Calculated properties

| compound | system | theory | average DOS within approximately ±0.2 eV of the Fermi level [states/eV per atom] | avg. Fermi velocity vF [10⁵ m/s] | strain-induced change in total energy [meV atom⁻¹] | average in-plane stress (tensile positive) [GPa] |
|---|---|---|---|---|---|---|
| B2 lithium auride | biaxial ε∥ = +1%, (111) plane | r²SCAN | 0.222 | 11.63 | 0.754 | 1.333 |